Computed values

the gas-phase dissociative ionization e⁻ + BMe2F → BMeF⁺ + CH3 + 2 e⁻ was studied in PBE0-D3(BJ)//ωB97X-D3(BJ) (remark: not checked against measurements), where its E_th (thermochemical, 0 K) equals 11.40 eV.
Ge(GeH₃)₂F-H oxidation at the Ge-H bond (Ge cluster model, oxidant: AcOOH, solvent: water) (3 additional explicit water molecules, 1 M etchant, stepwise oxidation) was studied in ωB97M-V/SMD//B3LYP-D4 (remark: this method missed its lab check; no saddle was found, so a constrained structure stands in for it), where its ΔE_elec of TS1 (Ge-O formation) vs. separated reactants equals -26.1 kJ/mol.